Calculated properties

ordered In0.125Al0.875N (#8), Sr substituting for In (SrIn), alloy with an ordered atomic arrangement by r2SCAN => shortest Sr–N separation, defect charge +1 2.26 Å, magnitude of the Sr displacement from its lattice site for defect charge +1 0.17 Å, shortest Sr–N separation, defect charge 0 2.25 Å, magnitude of the Sr displacement from its lattice site for defect charge 0 0.18 Å, shortest Sr–N separation, defect charge -1 2.27 Å, magnitude of the Sr displacement from its lattice site for defect charge -1 0.05 Å